DFT results

| Formula | Symmetry | Functional | Result |
|---|---|---|---|
| BaSrCuO3 | Imm2 | DFT (r2SCAN) | hull distance 27 meV per atom; E<sub>coh</sub> per atom 4.93 eV per atom; volumetric mass density 5.89 g/cm^3 |
| Li<sub>2</sub>Pb<sub>3</sub>ThTe<sub>6</sub> | #12 | r2SCAN+rVV10 | hull distance 22 meV per atom; E<sub>coh</sub> per atom 3.70 eV per atom; volumetric mass density 7.06 g/cm^3; SOC-corrected formation energy -0.823 eV per atom |